Computed values

Q: What does HSE06 hybrid DFT give for tetragonal InTi2YC in P4/mmm?
A: The formation energy is -0.5 eV per atom.

Task: estimate the HLE16 result for cubic InAgCsFrCl6 in F-43m.
Answer: mean electronic relative permittivity 2.729, long-wavelength refractive index (mean over directions) 1.652 and birefringence (extraordinary less ordinary index) 0.000

Task: estimate the DFT-LDA result for tetragonal BaNaSeF in P4/nmm (remark: doubtful: it includes the strain energy of another functional's geometry).
Answer: formation energy -2.4 eV per atom

Q: What does DFT (PBEsol) give for orthorhombic KRbCs2H4 in Cmmm?
A: The mean electronic relative permittivity is 3.112 and the long-wavelength refractive index (mean over directions) is 1.764.